Calculated properties

Nb₃MoS₈ (space group R3m, No. 160) by PBE+D3(BJ) => a-axis lattice constant 6.535 Å, unit-cell parameter c 17.57 Å, theoretical density 4.839 g/cm³, average nearest-neighbor distance ⟨dNN⟩ 2.432 Å, mean spacing of neighbouring layers 5.857 Å